Calculated properties

## Nb₆K₇SbO₂₁ (space group R3̄m), no spin
r2SCAN meta-GGA results
E_form: -2.63 eV per atom

## ZnIBr (space group P3m1)
r2SCAN+rVV10 results
E_form: -0.63 eV per atom